crystal  symmetry  case  theory  remark  result
anti-ThCr2Si2-type La₂BiO₂  -  substitutional N impurity at the O site (N_O), 1/10 substitution  r²SCAN+D3(BJ)  -  substitution energy E_sub 4.33 eV
CrAu₆In  P4/mmm, tetragonal  neutral Au antisite on the In site (Au_In), 32-atom cell, chemical potentials of the pure elements  AM05  not the ground state; doubtful: it includes the strain energy of another functional's geometry  E_f 0.46 eV
ordered In₀.₂Ga₀.₄Al₀.₄N  I4mm, tetragonal  -  r²SCAN+SOC  -  harmonic mean of the directional hole effective masses 0.492 m_0
FeCo3  I4/mmm  -  r2SCAN  -  magnetization M 2.04 μ_B/atom
MgZr₃Pt₂PdAl₂  Amm2, orthorhombic  -  BEEF-vdW  -  calculated bandgap 0.00 eV
MgCoGa₂  -  slab model of the (010) surface, slab thickness of about 7 Å, indexed in the ordered cell, Ga atoms nearest the surface replaced with In  PBEsol  -  mean nearest-neighbour (NN) spacing 2.446 angstrom; thickness between the outermost atoms 7.557 angstrom; substituent–host NN distance in the slab 2.482 angstrom
Mg₃Rh₃Bi  R-3m, rhombohedral  neutral Bi vacancy defect (Vac_Bi), 28-atom cell, chemical potentials of the pure elements  revTPSS  doubtful: it includes the strain energy of another functional's geometry  E_f 2.89 eV
PtPd₄Se₈  R-3m, rhombohedral  neutral Pd vacancy defect (Vac_Pd) (site 2 of 2), 52 atoms/cell  r2SCAN  -  density of states N(E) averaged over approximately EF ± 0.4 eV 0.403 states/eV per atom
Na₄RuH₆  R-3c, rhombohedral  substitutional Fe impurity at the Ru site (Fe_Ru), 1/4 substitution  PBEsol  -  substitution energy E_sub 0.84 eV
Ta₂Nb₂Ir  Fmmm, orthorhombic  -  LDA  -  density of states N(E) averaged over approximately EF ± 0.4 eV 0.684 states/eV per atom
IrRhPt₄Al₈  P2/m, monoclinic  -  vdW-DF-C09  doubtful: it includes the strain energy of another functional's geometry  mixing enthalpy with respect to R-3m RhPt₂Al₄ and R-3m IrPt₂Al₄ 0.246 meV atom⁻¹
ordered Rb₀.₅K₀.₅CO  Cmcm, orthorhombic  -  r2SCAN  -  ΔHf -0.96 eV atom⁻¹
Sr₃Rh₄Zn₂(110) surface  C2/m, monoclinic  8.0 Å slab  MS-PBEl  -  E_vac − EF 2.82 eV
Co₄Cu  I4/m, tetragonal  -  r2SCAN  -  magnetization M 1.48 μ_B/atom
Fe₆PtPdNi₂(110) surface  P4mm, tetragonal  7.5 Å slab  HSEsol  -  density of states N(E) averaged over approximately EF ± 0.2 eV 0.338 states/eV per atom; spin polarization ratio near the Fermi energy -33.37 %; largest local spin magnetic moment μ_spin 3.522 Bohr magnetons
Ag₄SiCO₆  Pm, monoclinic  -  r2SCAN  doubtful: the cell and its end members may not have kept one structure  mixing enthalpy with respect to P21/m Ag₂CO₃ and P21/m Ag₂SiO₃ 3.668 meV atom⁻¹